formula & system & theory & remark & activation energy [eV] \\
\hline
TiN (100), bare & reaction 2 PC4H10O3* → PC4H10O2* + PC4H9O3* + HO* at a full inhibitor layer of butylphosphonic acid (bound by BuPO3H2 → PC4H10O3* + ½ H2; 5.6 per nm²), in-plane cell area 1.78 nm² & optB88-vdW//r²SCAN+rVV10 & r2SCAN+rVV10 missed its lab check on layers' densities and losses & 2.64 \\